At the HSE06 hybrid DFT level, Hf on Al's site next to Zr on Al's site in alpha-Al2O3 (R-3c) (charge +1, spin 1/2, about C3 symmetry, nucleus: Zr with 6 O at 2.02 to 2.18 Å, part of the defect and with the most spin) (remark: hardly checked against measurements for such a metal; the orbital term is left out, and may be large; the isotropic part lacks core polarization) shows an axial ⁹¹Zr hyperfine coupling b (A∥ = a + 2b) of -11.1 MHz.

At the DD-PBE0 on HSE06 geometries level, Nb on Zr's site next to Sc on Zr's site in monoclinic ZrO2 (P21/c) (charge -1, spin 1/2, about C1 symmetry, nucleus: Zr with 7 O at 2.04 to 2.29 Å, 3.41 Å from the atom with the most spin) (remark: hardly checked against measurements for such a metal; the isotropic part lacks core polarization) shows an axial ⁹¹Zr hyperfine coupling b (A∥ = a + 2b) of 0.69 MHz.

At the PBEsol on HSE06 geometries level, a chromium-on-hafnium substitution in HfZrO4 (hafnium zirconium oxide) (Pc) (polar orthorhombic phase, Hf and Zr in alternate (001) planes, charge -1, spin 3/2, about C1 symmetry, nucleus: Zr with 7 O at 2.04 to 2.27 Å, 3.36 Å from the atom with the most spin) (remark: hardly checked against measurements for such a metal; the isotropic part lacks core polarization) shows an axial ⁹¹Zr hyperfine coupling b (A∥ = a + 2b) of -0.31 MHz.

According to HSE06 hybrid DFT, a defect pair of a tantalum-on-hafnium substitution and a zirconium-on-hafnium substitution in m-HfO2 (charge -1, spin 1, about C1 symmetry, nucleus: Zr with 7 O at 2.06 to 2.29 Å, part of the defect, 3.33 Å from the atom with the most spin) (remark: hardly checked against measurements for such a metal; the isotropic part lacks core polarization) has an axial ⁹¹Zr hyperfine coupling b (A∥ = a + 2b) of 0.89 MHz.

According to PBEsol on HSE06 geometries, F on O's site next to La on Zr's site in ZrSiO4 (I41/amd) (charge +1, spin 1/2, about C1 symmetry, nucleus: Zr with 8 O at 2.05 to 2.31 Å, 2.11 Å from the atom with the most spin) (remark: the defect's images may have set the spin's place; the isotropic part lacks core polarization) has an axial ⁹¹Zr hyperfine coupling b (A∥ = a + 2b) of 0.34 MHz.

At the HSE06 hybrid DFT level, a defect pair of a fluorine-on-oxygen substitution and a zirconium-on-yttrium substitution in cubic Y2O3 (charge +1, spin 1/2, on the Y site with 6 O at a mean 2.28 Å, about C1 symmetry, nucleus: Zr with 5 O at 2.06 to 2.25 Å, part of the defect and with the most spin) (remark: hardly checked against measurements for such a metal; the orbital term is left out, and may be large; the isotropic part lacks core polarization) shows an axial ⁹¹Zr hyperfine coupling b (A∥ = a + 2b) of -8.21 MHz.